r2SCAN meta-GGA gives Sr2Rh2Ir3B4 [F222, orthorhombic] a net magnetization of 0.00 μB per atom.
r2SCAN+rVV10 predicts that PtGaO2 [R-3m] has a net magnetization of 0.00 μB per atom.
r2SCAN meta-GGA predicts that ThPtSn [Pnma, orthorhombic] has a net magnetization of 0.00 μB per atom.
r2SCAN+rVV10 predicts that LuAgSe2 [P-3m1, trigonal] has a net magnetization of 0.00 μB per atom.
r2SCAN+rVV10 gives Ba2HfTe2Se2 [Pbam, orthorhombic] a net magnetization of 0.00 μB per atom.
r2SCAN+rVV10 gives SnOF2 [Pnma, orthorhombic] a net magnetization of 0.00 μB per atom.
r2SCAN meta-GGA gives KScO2 [P63/mmc, hexagonal] a net magnetization of 0.00 μB per atom.
r2SCAN+rVV10 gives Sr2ZnGeN [P21/m, monoclinic] a net magnetization of 0.04 μB per atom.
r2SCAN meta-GGA gives YInSb2O8 [P2, monoclinic] a net magnetization of 0.00 μB per atom.
rev-vdW-DF2 gives rhombohedral germanium selenide a net magnetization of 0.00 μB per atom.
r2SCAN meta-GGA predicts that ZnGeO3 [R3m] has a net magnetization of 0.00 μB per atom.
r2SCAN meta-GGA predicts that L12 Pt3In [Pm-3m, cubic] has a net magnetization of 0.00 μB per atom.
r2SCAN meta-GGA gives Th2SnPo [Fd-3m, cubic] a net magnetization of 0.00 μB per atom.
r2SCAN+rVV10 gives AuSn4 [P4/mcc] a net magnetization of 0.00 μB per atom.
r2SCAN meta-GGA gives yttrium platinum bismuthide [F-43m, cubic] a net magnetization of 0.00 μB per atom.
r2SCAN meta-GGA gives Yb2Y2Sb3 [I213] a net magnetization of 0.14 μB per atom.
r2SCAN+rVV10 predicts that SrCdAsF [P4/nmm] has a net magnetization of 0.00 μB per atom.
HSE06+D3 gives RbCa2InCl6 [P21/m, monoclinic] a net magnetization of 0.00 μB per atom.
rev-vdW-DF2 predicts that selenium disulfide [P-3m1, trigonal] has a net magnetization of 0.00 μB per atom.
r2SCAN meta-GGA predicts that Li3PdH3 [P63/m, hexagonal] has a net magnetization of 0.00 μB per atom.
DFT (PBEsol) gives ZrTi3Hg5 [I4mm, tetragonal] (remark: the magnetic order is undecided) a net magnetization of 0.00 μB per atom.
r2SCAN meta-GGA gives LiCu3O2 [Ibam, orthorhombic] a net magnetization of 0.00 μB per atom.
r2SCAN meta-GGA gives lanthanum aluminum germanide [I41md, tetragonal] a net magnetization of 0.00 μB per atom.
HSE06 hybrid DFT predicts that BiCuW2O8 [P-1, triclinic] has a net magnetization of 0.00 μB per atom.
r2SCAN meta-GGA gives CsSn3 [P63/mmc, hexagonal] a net magnetization of 0.00 μB per atom.
r2SCAN meta-GGA gives Sm2ThAlC [P4/mmm] (remark: 4f moments left out) a net magnetization of 0.00 μB per atom.
r2SCAN meta-GGA predicts that InS [R3m] has a net magnetization of 0.00 μB per atom.
r2SCAN+rVV10 gives Na3AuTe2 [R-3c, rhombohedral] a net magnetization of 0.00 μB per atom.
r2SCAN+rVV10 gives NaGaTe2 [Fdd2] a net magnetization of 0.00 μB per atom.
r2SCAN meta-GGA predicts that β-magnesium pyrophosphate has a net magnetization of 0.00 μB per atom.
r2SCAN meta-GGA gives Ba2RhH6 [Fm-3m] a net magnetization of 0.00 μB per atom.
r2SCAN meta-GGA gives cubic perovskite KCaH3 a net magnetization of 0.00 μB per atom.